CuMn₂O₆(0001) slab (P3̄1m, no. 162) by r²SCAN -> vacuum work function 6.8 eV
BaSr5O6 (C2/m) by r²SCAN -> theoretical density 5.20 g/cc, formation energy with respect to competing phases 16 meV atom⁻¹, E_coh 5.26 eV/atom
lithium calcium silicate (I4̄2m, no. 121) by TASK -> calculated TASK band gap indirectness (E_dir − E_g) 0.08 eV
SrInBi₂ (P4/mmm, no. 123) by r²SCAN -> width of the hyperbolic energy window 0.00 eV, chroma 2, L* colour parameter 88, a* 1, b* color value (+ yellow, − blue) 2, lowest principal plasma energy 4.20 eV
chalcopyrite AgGaS2 (I-42d) by AMSET without the carriers' screening of phonons (r²SCAN's bands fitted to HSE06's, with spin-orbit coupling) -> hole mobility at 600 K (AMSET) 6 cm2/V·s, maximum p-type power factor at 600 K from AMSET 10.3 μW/(cm K²), thermoelectric power from AMSET for 10¹⁹ holes/cm³ at 600 K 489 μV K⁻¹, figure of merit zT at 600 K and optimal hole doping, using an assumed value of κ_l 0.43, AMSET-calculated p-type mobility at 600 K along the axis with the second-highest mobility 5 cm2/V·s, inverse hole lifetime due to polar phonons in the impurity-free crystal at 600 K 209.3 per ps
Cu2CdSiS4 (I-42m), temperature: 300 by Boltzmann equation in r²SCAN -> κ_l,avg at T = 300 K (r²SCAN) 4.1 W/m-K, smallest principal value of the lattice thermal conductivity tensor at 300 K from the Boltzmann transport equation with r²SCAN 3.39 W/m-K, ratio of maximum to minimum directional lattice thermal conductivity at 300 K from the Boltzmann transport equation with the r2SCAN functional 1.31, mean phonon Γ/ω at 300 K (r2SCAN BTE) 3.36 %, relative coherence contribution to the lattice thermal conductivity at 300 K (BTE, r2SCAN) 3.37 %
Sc₄Bi₃Se (Cmmm, no. 65) by r²SCAN -> average volume per atom 25 Å³ per atom
Sm₃CuSiS₇(112̄1) slab (P6₃, no. 173) by r²SCAN+rVV10 -> specific surface energy 1.0 J/m2
Ti₁₀HgPbSb₄ (I422, no. 97) by r²SCAN -> formation energy from the elements -0.4 eV/atom
CdBeSe₂ (Pna2₁, no. 33) by r²SCAN -> largest eigenvalue of κ_lat (r2SCAN, phonon BTE, T = 300 K) 7.13 W/m-K, κ_L(isotopically pure)/κ_L(natural) − 1 (r2SCAN, 300 K) 2.2 %
CaNdYBeO₅ (Pna2₁, no. 33), temperature: 300 by HSE06 -> HSE06 BTE lattice thermal conductivity κ_L in the best-conducting direction at 300 K 3.91 W/m-K, directionally averaged lattice thermal conductivity κ_L of the isotopically pure crystal at 300 K from the HSE06 phonon BTE 3.64 W/m-K, 4-phonon scattering normalised by total scattering for heat-transporting modes at 300 K (phonon Boltzmann equation, HSE06 hybrid DFT) 4.7 %, κ-weighted median phonon MFP (HSE06, BTE, 300 K) 30.8 nm, lattice thermal conductivity κ_a at 300 K (Boltzmann transport, HSE06 hybrid functional) 3.76 W/m-K, κ_lat along the b axis at 300 K from the phonon Boltzmann equation in HSE06 3.15 W/m-K
GaAlN₂ (Pna2₁, no. 33), temperature: 600, bands: hse06, carriers: holes, doping: 19 by AMSET without the carriers' screening of phonons (r²SCAN's bands fitted to HSE06's, with spin-orbit coupling) -> hole mobility at 600 K (AMSET) 7 cm2/V·s, AMSET-calculated p-type mobility at 600 K along the axis with the second-highest mobility 5 cm2/V·s, fraction of hole scattering due to polar phonons in the pure crystal at 600 K 88 %, inverse hole lifetime due to polar phonons in the impurity-free crystal at 600 K 124.1 per ps, hole drift mobility μ computed using AMSET at a carrier density of 10¹⁹ cm⁻³ and 600 K 5 cm2/V·s, p-type conductivity at p = 10¹⁹ cm⁻³ and 600 K (AMSET) 9 S/cm
stannite-type Cu₂HgSiTe₄ by r²SCAN+rVV10 -> modulus of rigidity (G) 24 GPa, elastic modulus (E) 63 GPa
Sc₂Cu₃ (I4/mmm, no. 139) by r²SCAN -> spin polarization P of the electric current (P < 0 for minority spin) 0.00 %, smallest unscreened plasma frequency for any polarisation direction 4.11 eV, maximum plasma frequency over all directions 4.76 eV, product of bulk resistivity and electron mean free path 11.8 10⁻¹⁶ Ω m², resistivity–mean free path product along the most favorable axis 11.0 10⁻¹⁶ Ω m², (ρλ)_max (worst axis) 13.8 10⁻¹⁶ Ω m²
Zr₂AsTe (R3m, no. 160) by r²SCAN -> incompressibility 103 GPa
SrSn₃S₄ (R3m, no. 160), gap: HSE06, wavelength: 589, thickness: 500 by r²SCAN -> calculated Kane energy parameter of the lowest vertical band-to-band transition 0.11 eV
In2GeS (I-42d) by HSE06 with spin-orbit coupling where it matters, averaged at 300 K, over all directions -> ⟨m_h*⟩ (HSE06) 1.18 mₑ
Ag₂ZrTe₃ (C2/m, no. 12) by r²SCAN -> calculated band gap 0.6 eV
SnVO₄ (Cmmm, no. 65) by r²SCAN+U -> theoretical density 5.91 g/cc, formation energy with respect to competing phases 27 meV atom⁻¹
YCoNi (Imma, no. 74) by r²SCAN -> modulus of rigidity (G) 35 GPa, elastic modulus (E) 96 GPa
Fe₁₁TiO₁₆ (Pnnm, no. 58) by r²SCAN+U with independent particles and r²SCAN+U's gap -> polarization anisotropy of the absorption onset 0.06 eV, independent-particle electronic dielectric constant 6.34, linear absorption coefficient at a wavelength of 589 nm 2.95 per μm, photovoltaic efficiency limit for an absorber thickness of 50 nm 11.1 %
Ba₄Zr₃O₁₀ (I4/mmm, no. 139) by G0W0 with the Bethe-Salpeter equation (from r²SCAN) (remark: estimated for the indirect exciton, with the direct one at 5.09 eV) -> calculated G0W0+BSE optical gap 4.86 eV
Co₄InAs₃ (P6̄m2, no. 187) by r²SCAN+rVV10 -> theoretical density 8.32 g/cc, formation energy with respect to competing phases 132 meV atom⁻¹, E_coh 4.03 eV/atom, DOS at the Fermi level 0.46 per eV per atom
Zn2PBr (I-42d) by HSE06 -> magnetization M 0.0 μB/atom